Computed values

Formula, Case, Functional, Remark, Electronic reaction energy [eV], Reaction free energy with each gas at 1 bar (200 °C) [eV], Reaction free energy with each gas at 1 bar (300 °C) [eV], Reaction free energy with each gas at 1 bar (400 °C) [eV]
the reaction Cu(acac)2(g) + 1/2 (CH3)2NNH2(g) → Cu(s) + 4/3 Hacac(g) + 2/3 CH3CCH(g) + 2/3 CH2CO(g) + 1/2 CH2NH(g) + 1/2 HCN(g) + 2/3 H2O(g), "Hacac: acetylacetone (enol), acac: acetylacetonate", RPBE//rev-vdW-DF2, "this method missed its lab check, putting depositions too far uphill", 1.56, -0.98, -1.44, -1.91